Simulation summary

- Hf2Cr3Si [P6_3/mmc]: DFT-LDA density of states within about 0.4 eV of the Fermi level 0.855 states/eV per atom
- W3Mo2S6Se4 [Cm], free-standing 2D crystal, 2 layers thick: r2SCAN+D3(BJ) calculated smallest direct gap 1.728 eV
- HfZrS2Te2 [Cm], free-standing 2D crystal, 1L: r2SCAN+D3(BJ)-ATM+SOC cleavage energy 0.3 J/m2
- In4N3As [P3m1], (11-20) surface, 3.7 Å film: HISS calculated band gap 2.6 eV
- Zr5Si3N [P6_3/mcm], Mo_Zr defect (8-fold site), substituted fraction x = 1/20: vdW-DF3-opt1 (remark: doubtful: it includes the strain energy of another functional's geometry) substitution energy 0.3 eV
- RuCo2Al3 [P4/mmm], V_Co (q = 0) defect, cell size N_atoms = 24: DFT (PBEsol) density of states within about 0.4 eV of the Fermi level 0.551 states/eV per atom
- ZrTi3Sb2P2 [P3m1], neutral Ti-on-Sb antisite (next to 6 Ti), 32-atom cell: MN15-L density of states within about 0.4 eV of the Fermi level 0.551 states/eV per atom
- lithium superoxide (LiO2) [P2_1/c], N_O defect (4-fold site), substituted fraction x = 1/32: DFT (r2SCAN) net spin moment of the cell 1 μB, largest spin moment on one atom 0.321 μB
- CdSn4Te5 [I4/mmm]: PET-OMat-S (machine-learned potential) (remark: without LO-TO splitting) top optical phonon 116 cm-1
- RuNi4(001) [Immm], 18.6 Å thick: r2SCAN-L (remark: doubtful: it includes the strain energy of another functional's geometry) surface energy 2.2 J/m2
- InSb3S2Te4 [P1]: rVV10 (remark: without LO-TO splitting) top optical phonon 233 cm-1
- MgZr3N4 [I4/mmm], (100) surface, 6.8 Å film: HISS (remark: doubtful: it includes the strain energy of another functional's geometry) surface energy 1.5 J/m2
- manganese(II) nitride (Mn3N2) [R-3c], (0001) face, 9.1 Å thick: DFT (r2SCAN) calculated band gap 0.0 eV
- cubic spinel zinc gallate, Zr_Ga defect, substituted fraction x = 1/8: PET-OMat-S (machine-learned potential) substitution energy -2.1 eV
- Hf4AlP(100) [I422], 16.3 Å thick: HISS density of states within about 0.2 eV of the Fermi level 0.312 states/eV per atom
- Au5Ga2Ge2(100) [C2/m], 10.7 Å thick: BEEF-vdW calculated band gap 0.0 eV
- Sr3Ni4Ge4 [I-43m], V_Sr (q = 0) defect, 33-atom supercell, elemental reference states: r2SCAN+rVV10 defect formation energy 2.3 eV
- Cs2RbI3(100) [Immm], 8.0 Å thick: hybrid DFT (HSE06) calculated smallest direct gap 4.098 eV
- Mg4Au2Zn [R-3m]: rev-vdW-DF2 density of states within about 0.4 eV of the Fermi level 0.289 states/eV per atom
- ordered Fe3Ga0.5Al0.5 [P4/mmm], Pb_Al defect, substituted fraction x = 1/4: DFT-LDA (remark: doubtful: it includes the strain energy of another functional's geometry) substitution energy 2.6 eV
- ScInGe2O7 [C2], V_O (q = 0) defect (site 1 of 4), cell size N_atoms = 33: DD-RSH-CAM calculated widest gap near the Fermi level 4.767 eV, calculated gap between filled and empty levels 4.767 eV
- Ba2PtSi(010) [Amm2], 10.1 Å thick: optB86b-vdW density of states within about 0.2 eV of the Fermi level 0.817 states/eV per atom
- Sr3Ag2Zn2P4 [P-3m1]: DFT (r2SCAN) density of states within about 0.4 eV of the Fermi level 0.060 states/eV per atom
- MgZn3Sn2O8 [C2/m], F_O defect (next to 1 Mg, 2 Sn and 1 Zn), substituted fraction x = 1/16: DFT (PBEsol) calculated widest gap near the Fermi level 0.944 eV, calculated gap between filled and empty levels 0.000 eV
- silver indium selenide (AgInSe2) [R-3m], Sc_Ag defect, 25% Sc-doped: hybrid DFT (HSE06) density of states within about 0.4 eV of the Fermi level 0.207 states/eV per atom
- MnFe2PdNi2 [P4/mmm]: DFT (r2SCAN) calculated band gap 0.0 eV
- Zr2PdGe2(100) [P4/mbm], 13.2 Å thick: hybrid DFT (HSE06) work function 3.4 eV
- SrSiSO2 [P4/mmm]: hybrid DFT (HSE06) calculated band gap 0.2 eV
- ZrVO4 [C2/m]: TM largest spin moment on one atom 0.952 μB
- Ba2GeNAs(010) [P2_1/m], 4.2 Å thick: DFT (PBEsol) electron affinity 2.4 eV
- η2-AlCu, Ga_Cu defect (site 2 of 3), 6.67% Ga-doped: r2SCAN+SOC density of states within about 0.4 eV of the Fermi level 0.212 states/eV per atom
- Sc2GeS(10-10) [R-3m], 6.4 Å thick: hybrid DFT (HSE06) density of states within about 0.2 eV of the Fermi level 0.457 states/eV per atom